Task: estimate the LAK on r2SCAN geometries result for a Zn atom (neighbours O at 1.88, 2.03, 2.03 and 2.06 Å; H at 2.00 Å; nearest metal Ga at 2.78 Å; 2.0 Å from the defect) at interstitial H (charge 0; as H on metal; nearest metals Zn at 1.7 Å, Zn at 2.0 Å, Ga at 3.0 Å, Ga at 3.1 Å and Ga at 3.1 Å) in amorphous Ga-Zn mixed oxide with a molar Ga-to-Zn ratio of 1:1 (remark: a learned potential made the glass; this form is never the stable one in HSE06).
Answer: net s spin on the atom (in its PAW sphere) -0.008 electrons, net p spin on the atom (in its PAW sphere) -0.004 electrons and net d spin on the atom (in its PAW sphere) 0.053 electrons

Task: estimate the r2SCAN result for an In atom (neighbours O at 2.07, 2.08, 2.10, 2.17 and 2.24 Å; nearest metal Ga at 2.92 Å; 2.35 Å from the defect) at an O vacancy (charge +1; the missing O was bonded to 3 In; nearest metals In at 2.0 Å, In at 2.2 Å, In at 2.3 Å, Ga at 3.3 Å and Ga at 3.7 Å) in low-density a-InGaZnO$_4$ (ρ = 4.75 g/cm³) (remark: a learned potential made the glass; this form is never the stable one in HSE06).
Answer: net s spin on the atom (in its PAW sphere) 0.009 electrons, net p spin on the atom (in its PAW sphere) 0.003 electrons and net d spin on the atom (in its PAW sphere) 0.003 electrons

Task: estimate the r2SCAN result for a Zn atom (neighbours O at 2.00, 2.05, 2.05 and 2.06 Å; nearest metal Zn at 2.59 Å; 2.32 Å from the defect) at an O vacancy (charge +1; the missing O was bonded to 2 In and 2 Zn; nearest metals Zn at 1.8 Å, Zn at 2.3 Å, In at 2.4 Å, In at 2.6 Å and Zn at 2.8 Å) in amorphous In-Zn mixed oxide with a molar In-to-Zn ratio of 1:3 (remark: a learned potential made the glass; it may ionize in a larger cell; this form is never the stable one in HSE06).
Answer: net s spin on the atom (in its PAW sphere) 0.019 electrons, net p spin on the atom (in its PAW sphere) 0.019 electrons and net d spin on the atom (in its PAW sphere) 0.016 electrons

Task: estimate the LAK on r2SCAN geometries result for a Ga atom (neighbours O at 1.89, 1.90 and 1.99 Å; nearest metal Ga at 2.97 Å; 1.96 Å from the defect) with the most spin in its sphere at an O vacancy holding one H (charge 0; as H on metal; the missing O was bonded to 2 Ga and 1 Zn; nearest metals Ga at 1.9 Å, Ga at 2.0 Å, Zn at 2.3 Å, Ga at 3.2 Å and Ga at 3.3 Å) in amorphous Ga-Zn mixed oxide with a molar Ga-to-Zn ratio of 5:1 (remark: a learned potential made the glass; it may ionize in a larger cell; this form is never the stable one in HSE06).
Answer: net s spin on the atom (in its PAW sphere) 0.248 electrons, net p spin on the atom (in its PAW sphere) 0.139 electrons and net d spin on the atom (in its PAW sphere) -0.007 electrons

Task: estimate the HSE06 on r2SCAN geometries result for an In atom (neighbours O at 2.07, 2.08, 2.15, 2.18 and 2.25 Å; nearest metal Zn at 2.97 Å; 4.83 Å from the defect) at an O vacancy (charge +1; the missing O was bonded to 1 In and 2 Zn; nearest metals Zn at 1.6 Å, In at 2.0 Å, Zn at 2.5 Å, Zn at 3.3 Å and Zn at 3.4 Å) in amorphous oxide with a metal composition of In:Ga:Zn = 2:1:3 (remark: a learned potential made the glass; the structure isn't a minimum in HSE06; it may ionize in a larger cell; this form is never the stable one in HSE06).
Answer: net s spin on the atom (in its PAW sphere) 0.003 electrons, net p spin on the atom (in its PAW sphere) 0.001 electrons and net d spin on the atom (in its PAW sphere) 0.000 electrons

Task: estimate the HSE06 on r2SCAN geometries result for an In atom (neighbours O at 2.12, 2.13, 2.16, 2.18, 2.23 and 2.39 Å; nearest metal In at 3.08 Å; 4.46 Å from the defect) at an O vacancy (charge +1; the missing O was bonded to 3 In and 1 Zn; nearest metals In at 1.9 Å, In at 2.1 Å, In at 2.7 Å, Zn at 2.7 Å and In at 3.6 Å) in amorphous oxide with a metal composition of In:Ga:Zn = 5:1:3 (remark: a learned potential made the glass; it may ionize in a larger cell; this form is never the stable one in HSE06).
Answer: net s spin on the atom (in its PAW sphere) 0.002 electrons, net p spin on the atom (in its PAW sphere) 0.001 electrons and net d spin on the atom (in its PAW sphere) 0.001 electrons

Q: What does r2SCAN give for an H atom (neighbours In at 1.85 Å (which has 4 O), In at 1.94 Å (4 O); nearest O at 2.70 and 2.71 Å) at an O vacancy holding one H (charge 0; as H on metal; the missing O was bonded to 3 In; nearest metals In at 1.9 Å, In at 2.1 Å, Ga at 3.2 Å, In at 3.3 Å and In at 3.5 Å) in amorphous In-Ga mixed oxide with a molar In-to-Ga ratio of 1:1 (remark: a learned potential made the glass; it may ionize in a larger cell; this form is never the stable one in HSE06)?
A: The net s spin on the atom (in its PAW sphere) is 0.002 electrons.

Q: What does HSE06 on r2SCAN geometries give for an In atom (neighbours O at 2.11, 2.12, 2.15, 2.20 and 2.58 Å; nearest metal Ga at 2.93 Å; 2.09 Å from the defect) at an O vacancy holding one H (charge 0; as H on metal; the missing O was bonded to 1 In and 2 Ga; nearest metals Ga at 1.9 Å, In at 2.1 Å, Ga at 2.1 Å, Ga at 3.1 Å and Ga at 3.6 Å) in amorphous In-Ga oxide (In:Ga = 1:5) (remark: a learned potential made the glass; this form is never the stable one in HSE06)?
A: The net s spin on the atom (in its PAW sphere) is 0.061 electrons, the net p spin on the atom (in its PAW sphere) is 0.041 electrons and the net d spin on the atom (in its PAW sphere) is 0.011 electrons.